We ran GGA-PBEsol on CsRbHfCl4Br2 [I-4m2] and found that its bulk modulus is 11 GPa.
When Rb2InBiI6 [R-3] (-3.6% biaxial strain in the (11-20) plane, other dimensions held) is calculated with HSE, the computed band gap is 0.68 eV.
When SrPd2SnP [I4mm] is calculated with PET-OMAD-S (machine-learned potential) (remark: without LO-TO splitting), the highest zone-center phonon is 257 cm-1.
We ran LC-ωPBE on cubic TiS2 [Fd-3m] and found that its computed smallest direct gap is 4.368 eV.
We ran SG4 on YRu2GeAs [I4mm] and found that its volume is 17.2 Å³/atom.
We ran GGA-PBEsol on antifluorite Mg2C (+1.5% biaxial strain in the (110) plane) (remark: doubtful) and found that its static dielectric constant is 17.6.
When MgCdZn5O7 [R3m] is calculated with LDA, the formation energy is -1.92 eV/atom.
We ran MS0 on Al3BN4 [P-43m] (-0.5% biaxial strain in the (110) plane) and found that its volume is 9.1 Å³/atom.